DFT results

Crystal	Case	Method	Remark	Result
low-density amorphous structure of InGaZnO4 at 5.53 grams per cubic centimetre	Zn atom (bonded to 4 O; 3.81 Å from the defect) at an O vacancy holding two H (charge +2; as one H on metal and a hydroxyl; the missing O was bonded to 4 In; nearest metals In at 2.3 Å, In at 2.3 Å, In at 2.3 Å, In at 2.6 Å and Ga at 3.6 Å)	LAK on r2SCAN geometries	such values missed their lab check; a learned potential made the glass	quadrupole coupling C_Q of ⁶⁷Zn 27.0 MHz
amorphous In-Zn oxide (In:Zn = 1:5)	Zn atom (bonded to 4 O; 3.83 Å from the defect) at interstitial H (charge -1; as H on metal; nearest metals Zn at 1.6 Å, Zn at 1.7 Å, Zn at 2.7 Å, Zn at 2.7 Å and Zn at 2.8 Å)	r2SCAN	such values missed their lab check; a learned potential made the glass; usually not the lowest form at this charge	quadrupole coupling C_Q of ⁶⁷Zn 19.4 MHz; field-gradient asymmetry η 0.86